We ran PET-OMAD-S (machine-learned potential) on MgWRh$_2$ [P4/mmm, no. 123] ((100) biaxial strain, ε = +3%) and found that its lowest zone-centre optic mode frequency (negative when imaginary) is 123.7 cm^-1.
We ran DFT-LDA on ZnIn$_2$SnP$_4$ [I-42m, no. 121] (remark: without LO-TO splitting) and found that its highest-frequency Γ mode without LO–TO splitting is 360 cm^-1.